Q: What does HSE06-D3(BJ)//r2SCAN+rVV10 give for the reaction [C4H10O3P]H* + HfCl4 → [C4H10O3P]HfCl3* + HCl at a full inhibitor layer of butylphosphonic acid (bound by BuPO3H2 + OH* → PC4H10O3* + H2O; 4.5 per nm²) on monoclinic ZrO₂(1̄11), hydroxylated (4.5 bridging OH per nm²) (1.33 nm² cell) (remark: not checked against measurements; an unconfirmed saddle; the reference layer relaxed to a lower form)?
A: The ΔE‡ relative to the separated reactants is 0.12 eV and the activation barrier from the adsorbed state is 1.53 eV.

Task: estimate the ωB97X-D3(BJ) result for gaseous CF3OO⁺ (triplet, in loosely held pieces, cation of: trifluoromethylperoxyl radical).
Answer: zero-point energy 0.532 eV, lowest harmonic wavenumber ν̃_min 47 1/cm and largest harmonic wavenumber 1717 1/cm

Task: estimate the rev-vdW-DF2 result for the reaction Ru(acac)2(CO)2* → Ru(acac)(CO)2* + acac* on Ru(0001) precovered with 7.5 H per nm² (1.59 nm² cell, acac: acetylacetonate) (remark: this method missed its lab check on clean surfaces' barriers; the saddle is mainly another motion than the bond's breaking; the clean surface's value is doubtful).
Answer: ETS(covered) − ETS(clean), both relative to the gas phase 0.27 eV

Q: What does rev-vdW-DF2 give for solid Hf(C17H29)(C7H7) (C17H29 has SMILES CC(C)c1c[c-](C(C)C)c(C(C)C)c1C(C)C, C7H7 has SMILES C1=CC=C[CH-]C=C1) (molecular crystal, space group P21/c, 4 formula units per primitive cell, hypothetical packing copied from the Zr analogue)?
A: The mean distance between bonded hafnium and carbon atoms is 2.386 Å, the shortest intermolecular C···H distance is 2.65 Å, the shortest intermolecular H···H distance is 2.09 Å and the shortest intermolecular C···C distance is 3.56 Å.

Task: estimate the r2SCAN+rVV10 result for the reaction H* + H* → H2(g) (recombinative desorption) with one atom from each of two neighbouring top atoms that aren't dimerised (GeH-H and GeH-H) on H-covered Si(001)-2×1, with its top layer of Ge (2.36 nm² cell) (remark: not checked against measurements).
Answer: energy of reaction to the separated products -0.06 eV, energy change of reaction up to the adsorbed products -0.09 eV and ΔE_des of the gaseous product 0.03 eV

Q: What does ωB97M-V//ωB97X-D3(BJ) give for the Pb⁺ + O + 2e⁻ channel of gas-phase PbO electron ionization (remark: not checked against measurements; unsure, as CCSD(T) disagrees)?
A: The thermodynamic threshold energy at 0 K is 10.79 eV.

Q: What does DFT (PBEsol) give for monoclinic (P21/c) ZrO2 with Sb on 6.25% of the cation sites and compensating vacancies on 1.56% of the O sites (stress-free, one quasi-random Zr30Sb2O63 cell) (remark: not checked against measurements)?
A: The energy above the polar orthorhombic phase (Pca2_1) is -37.8 meV per formula unit.

Task: estimate the r2SCAN+rVV10 result for a 2-atom Ir cluster on bare wurtzite ZnO(10-10) (lowest flat-lying form).
Answer: d_min(Ir-Ir) in the cluster 2.32 Å, d_min to surface O 2.05 Å, qB(cluster) 0.10 e, cluster net spin magnetic moment from Hirshfeld analysis 3.6 μB and adhesion energy relative to the free cluster frozen in its supported geometry (positive = bound) 4.25 eV